DFT results

harmonic transition-state theory on r2SCAN+rVV10//rev-vdW-DF2 run on the reaction CCHCHCC* → CHCC* + CHC* on Ru(10-15) (remark: the same calculation in rev-vdW-DF2 missed its lab check on barriers) finished: log10 k_fwd (s⁻¹) at 200 °C = 2.6, log10 k_fwd (s⁻¹) at 300 °C = 4.4, log10 k_fwd (s⁻¹) at 400 °C = 5.8, log10 of the reverse reaction rate per site in s⁻¹ at unit coverages and 300 °C = 1.9
HISS run on diamond-cubic germanium, point defect O_Ge, net magnetization 1 μB (q = -1), 0 μB (q = -2) (remark: it has rearranged away from the named sites; this method missed its lab check) finished: (-/2-) charge transition level above the VBM = 0.78 eV, (-/2-) charge transition level below the CBM = 0.28 eV
r2SCAN + SOC run on CaNi2Si [#194] (remark: not checked against measurements) finished: areal ballistic conductance for transport normal to the (0001) plane = 0.319 ×10¹⁵ S/m², areal ballistic conductance for transport normal to the (10-10) plane = 0.894 ×10¹⁵ S/m², areal ballistic conductance for transport normal to the (11-20) plane = 0.883 ×10¹⁵ S/m², areal ballistic conductance for transport normal to the (10-11) plane = 0.852 ×10¹⁵ S/m², average Sharvin conductance per unit area over all plane orientations = 0.737 ×10¹⁵ S/m²
r2SCAN+rVV10 run on perovskite SrTiO3 with 1 In_Ti and 1 Nb_Ti substitutions in 4 formula units, zero-stress geometry in P1, lowest-energy atomic arrangement found, axes chosen so that apc ≤ bpc ≤ cpc (remark: not checked against measurements; functionals disagree on how polar it is; the cell is polar, so this may be a frozen ferroelectric's response; omits the quantum motion that keeps real SrTiO3 non-polar; includes local shifts around the defects) finished: formal-charge ionic polarization = 10.4 μC/cm2
DD-PBE0 on r2SCAN geometries run on interstitial In atom in a-SiO2 with an OH:Si ratio of 1:6, average of the lowest-energy sites of the cells (remark: not checked against measurements; the glass is a bond-switching model) finished: (3+/+) charge transition level above the VBM = 3.11 eV, (+/0) charge transition level above the VBM = 7.94 eV
harmonic transition-state theory on optB88-vdW//rev-vdW-DF2 run on CH2NH2* dissociation to CH2* + NH2* on Al3Ta(110)-Al (remark: the same calculation in rev-vdW-DF2 missed its lab check on barriers) finished: log10 k_fwd (s⁻¹) at 200 °C = -0.6, log10 k_fwd (s⁻¹) at 300 °C = 2.0, log10 k_fwd (s⁻¹) at 400 °C = 3.8, log10 of the reverse reaction rate per site in s⁻¹ at unit coverages and 300 °C = -5.4
DD-r2SCAN + one-dimensional multiphonon theory with HSE06 coupling run on wurtzite GaN [P63mc], interstitial Ir, net spin 0 μB at charge +1 and 1 μB at charge 0 (remark: a lower electronic state was found; from an extrapolated curve; depends on where the coupling is taken; such values missed their lab check badly, and real capture can be far faster) finished: hole trapping cross-section at 300 K, direct multiphonon mechanism, trap charge 0 before capture = 3.1e-20 cm²
PBE0-D3(BJ) on r2SCAN+rVV10 geometries run on vitreous La2O3, reaction La-O + HF → La-F + H-O of one molecule with one La-O bond, attack at the La of one LaO7 unit, on a typical 2.48 Å bond whose leaving O is shared by 4 La at 93°, 98° and 103° to it (remark: the same calculation in r2SCAN+rVV10 missed its lab check on reaction energies; a learned potential made the glass; other bonds change too; the search is unsure in glasses with a metal; the molecule falls apart with no barrier; the attacked bond doesn't fully break) finished: energy of the product minus that of the free molecule plus the empty glass = -1.25 eV
RPBE run on Mo3Si [Pm-3n] (remark: not checked against measurements) finished: Schottky formation energy per f.u. (isolated vacancies) = 8.34 eV, E_f of an antisite pair at infinite separation = 3.42 eV, Mo Frenkel defect formation energy per pair, non-interacting limit = 9.08 eV
r2SCAN + Boltzmann transport with a constant mean free path run on antiperovskite CdNNi3, at the r2SCAN equilibrium geometry (remark: not checked against measurements) finished: orbital magnetoresistance with the field perpendicular to the current (three-axis average, field × mean free path = 100 T nm) = 1.0 %, orbital magnetoresistance with the field perpendicular to the current (three-axis average, field × mean free path = 1000 T nm) = 28 %, ordinary (orbital) longitudinal magnetoresistance averaged over three axes at a field–mean-free-path product of 100 T nm = 0.40 %, ordinary (orbital) longitudinal magnetoresistance averaged over three axes at a field–mean-free-path product of 1000 T nm = 6.7 %
HSE06 on r2SCAN geometries run on amorphous phase of InGaZnO4 (3 K/ps quench), O atom (bonded to 2 In, 1 Ga and 1 Zn; 3.24 Å from the defect) at an O vacancy holding one H (charge +1; as H on metal; the missing O was bonded to 3 In; nearest metals In at 1.9 Å, In at 2.2 Å, In at 2.3 Å, Ga at 2.9 Å and Ga at 3.5 Å) (remark: such values missed their lab check; a learned potential made the glass; the sign means little, as η is near 1) finished: ¹⁷O quadrupole coupling C_Q (eQV_zz/h) = -1.85 MHz
RPBE ΔSCF on r2SCAN+rVV10 geometries run on bare Rh(111), surface Rh atom (bonded to 9 Rh, and to O of the adsorbate; 0.1 Å above the adsorbate-free surface's top heavy atom) beside intact adsorbed acetic acid, coverage 1.01 per nm² finished: Rh 3d5/2 core-level binding energy relative to EF (calibrated against one experimental peak) = 307.06 eV, ΔBE(Rh 3d5/2) vs. the substrate peak = -0.16 eV
HSE06-D3//r2SCAN+rVV10 run on Sn(NMe2)4 adsorbed on amorphous HfO2 with 6.7 OH per nm², coverage 0.84 per nm², reacted: SnC8H25N4 (with H from the surface, on Hf and O) (remark: not checked against measurements; one small patch, and a learned potential made the glass; other products may be lower) finished: adsorption energy with surface reaction, referenced to the gas-phase molecule (exothermic negative) = -2.48 eV
HSE06-D3(BJ)//r2SCAN+rVV10 run on OH-terminated α-cristobalite SiO2(101), 4.9 single SiOH/nm², reaction O-ZrCl3* + H2O → O-ZrCl2(OH)* + HCl (co-reactant's ligand exchange; following O-H* + ZrCl4 → O-ZrCl3* + HCl; the grafted Zr is bonded to one O and one OH of the surface), periodic surface cell, 1.63 nm² (remark: r2SCAN+rVV10 missed its lab check on barriers) finished: barrier height referenced to the adsorbed state = 1.02 eV, transition state energy with respect to the isolated reactants = 0.10 eV, barrier for the back reaction of the adsorbed products = 0.00 eV, maximum uphill energy along the full pathway through desorption, from any state to any later one = 1.25 eV
ωB97M(2)//PBE0-D3(BJ) run on gas-phase reaction AgCl → Ag + Cl finished: reaction enthalpy for bond cleavage at 298 K = 310.5 kJ mol⁻¹
rev-vdW-DF2 run on dissociation of adsorbed Al(N(CH3)2)2F into adsorbed Al(N(CH3)2)F and N(CH3)2 on Al/Co-terminated CoAl(110) (remark: this method puts whole depositions too far uphill) finished: surface reaction energy ΔE, each adsorbate in its own cell = 0.10 eV
B2GP-PLYP-D3(BJ)//ωB97X-D3(BJ) run on gaseous SnF2I, name: difluoroiodotin (remark: not checked against measurements) finished: ionization energy without geometry relaxation = 9.67 eV, adiabatic IE = 8.93 eV, electron affinity E(optimized neutral) − E(optimized anion) = 4.03 eV
r2SCAN+rVV10//rev-vdW-DF2 run on reaction CH3C* → CH3* + C* on Si-terminated HfSi(210) (axes b < c < a) (remark: not checked against measurements; the surface itself rearranges) finished: surface reaction energy ΔE, each adsorbate in its own cell = 1.28 eV
optB88-vdW//rev-vdW-DF2 run on CO2 adsorbed on Si-terminated hexagonal MoSi2(10-11) (remark: the same calculation in rev-vdW-DF2 missed its lab check on binding energies) finished: harmonic Gibbs free energy of adsorption at 10 Pa and 200 °C = 0.62 eV, harmonic Gibbs free energy of adsorption at 10 Pa and 300 °C = 0.88 eV, harmonic Gibbs free energy of adsorption at 10 Pa and 400 °C = 1.13 eV
ωB97X-D3(BJ) run on the gas-phase oxidative addition Pt(CH3)2(CO) + H2 → PtH2(CH3)2(CO) finished: transition-state entropy at 298 K and 1 bar (relative to the separated reactants, triplet path, step 2 of 2) = -95.6 J/(mol K), zero-point contribution to the transition-state enthalpy (relative to the separated reactants, triplet path, step 2 of 2) = 3.0 kJ/mol
PBE0-D3(BJ)/SMD//B3LYP-D4 run on HF2⁻-mediated Zr–O bond scission in the ZrO2 model cluster Zr(OH)3-OZr(OH)3 in water, 3 additional explicit H₂O, etchant at 1 mol L⁻¹, path starting with binding of the new group at the metal center (remark: this method missed its lab check; the change with temperature is unreliable; the metal has fewer neighbors than in many solids, so may react far more easily than its film; the metal may hold too few waters; ωB97M-V's barriers on metals are below measured ones; forms with a further bridge, which can be much lower, were left out) finished: log10 of the Eyring rate constant per bond (s⁻¹) at 80 °C and 1 M etchant = 6.1
rev-vdW-DF2 run on reaction Mo(C6H6)2* → Mo(cyclo[CCHCHCHCHCH])(C6H6)* + H* on Mo(110) precovered with 4.6 O per nm², cell cross-section 1.75 nm^2 finished: C-H bond length in the transition state (breaking bond) = 1.65 Å, imaginary frequency of the transition state (magnitude, rigid slab) = 1091 cm^-1, transition-state net Bader charge of the adsorbate = -0.78 e, ZPVE correction to the forward barrier height = -0.17 eV
ωB97M-V//ωB97X-D3(BJ) run on unimolecular decomposition of the isolated, weakly bound CHF2CF2CHF2⁻ complex to CHF2CF2⁻ and CHF2, parent molecule: 1,1,2,2,3,3-hexafluoropropane (remark: not checked against measurements; the ion is at best metastable) finished: D(0 K) = 2.24 eV
HISS run on V_O containing one H in amorphous In_2Ga_1Zn_3O_x, site average (remark: a learned potential made the glass; not checked against measurements; leaves out levels buried in the valence band, so may be too shallow; some of its traps are shallow in r2SCAN, and may ionise in a larger cell) finished: occupied defect-state KS energy minus CBM energy, charge -1 = -1.13 eV
HSE run on P42/nmc tetragonal ZrO2 containing 6.25% indium and 6.25% tantalum on the metal sites, 0 GPa, Zr28In2Ta2O64 quasirandom supercell, single configuration (remark: not checked against measurements) finished: calculated bandgap energy (counting any defect levels) = 5.54 eV
transition-state theory on HSE06-D3(BJ)//r2SCAN+rVV10 run on amorphous Al2O3 with 7.2 OH per nm², reaction SiMe3Cl → SiC3H9* + Cl* (SiMe3Cl = chlorotrimethylsilane), 1.11 nm² cell, gas at 10 Pa (remark: r2SCAN+rVV10 missed its lab check on sticking probabilities; one patch of a glass that a learned potential made; the product can fall back, so it assumes a further step that takes 1 s; the slab has a lower form; with estimated vibrations) finished: log10 of the net rate per site in s⁻¹ at 150 °C, ignoring competing reactions = -3.6, log10 of the net rate per site in s⁻¹ at 250 °C, ignoring competing reactions = -5.6, log10 of the net rate per site in s⁻¹ at 350 °C, ignoring competing reactions = -7.0, log10 of the net rate per site in s⁻¹ at 450 °C, ignoring competing reactions = -8.1
ωB97M-V//ωB97X-D3(BJ) run on gas-phase dissociative ionization e⁻ + SiH3CH2SiH2Me → SiH3CHSiH2CH3 + H⁺ + 2 e⁻, parent molecule: 1,3-disilabutane (remark: not checked against measurements) finished: reaction threshold energy from thermochemistry at 0 K = 17.65 eV
RPBE//r2SCAN+rVV10 run on bare W(110) surface, reaction C2H5S* → C2H5* + S* at a full inhibitor layer of diethyl sulfide (bound by Et2S → C2H5S* + C2H5*; 2.7 per nm²), simulation cell cross-section 1.48 nm² (remark: r2SCAN+rVV10 missed its lab check on layers' densities and losses) finished: ΔE‡ = 0.44 eV
HSE run on 3C-silicon carbide [#216], point defect Fe_Si, -1 charge state with 5 unpaired e⁻ (remark: its small supercell probably lowers the symmetry) finished: shortest Fe–C distance around Fe (×4) = 2.00 Å, force constant k of the Fe–C stretch (4 nearest C atoms) = 9.0 eV/Å²
r2SCAN+rVV10//rev-vdW-DF2 run on CCN* → C2* + N* on Ir(111) (remark: the same calculation in rev-vdW-DF2 missed its lab check) finished: ETS − EIS, with the adsorbed reactant as initial state = 2.39 eV
CCSD(T)//ωB97X-D3(BJ) run on gaseous TaEtCl, name: chloro(ethyl)tantalum (remark: not checked against measurements; a ground state's spin is unsure; spin-contaminated) finished: ionization energy without geometry relaxation = 7.27 eV, adiabatic ionisation potential (AIP) for forming the rearranged cation = 7.03 eV, vertical EA = 0.86 eV, electron affinity E(optimized neutral) − E(optimized anion) = 0.85 eV
BEEF-vdW on rescaled rev-vdW-DF2 geometries run on N incorporated at one Si lattice site in the surface plane of NiSi(010) with mixed Ni–Si termination, N relaxes to an off-site position, axes chosen so that b < a < c (remark: the same calculation in rev-vdW-DF2 missed its lab check on pure metals; a host atom moved far off its site; metastable, as a structure with a displaced host atom lies lower) finished: substitutional incorporation energy (N source: gaseous NH3 minus 3/2 H2, Si sink: crystalline Si) = 1.92 eV, E_seg (vs. equivalent site 5.0 Å deep, negative when this site is preferred) = -1.77 eV